Simulation summary

Crystal & Space group & Method & Formation energy [eV/atom] \\
\hline
ZrTe4 & P4/mcc & PET-OMAD-S (machine-learned potential) & -0.62 \\